Crystal & System & Functional & Average Born effective charge of Ho [e] & Average Born effective charge of Zr [e] & Average Born effective charge of O [e] \\
\hline
tetragonal (P42/nmc) phase of ZrO$_{2}$ doped with Ho on 6.25% of cation sites, with 1.56% of the O sites vacant for charge compensation & unstressed, disorder represented by a single Zr$_{30}$Ho$_{2}$O$_{63}$ quasirandom cell & r2SCAN+rVV10 & 4.01 & 5.43 & -2.71 \\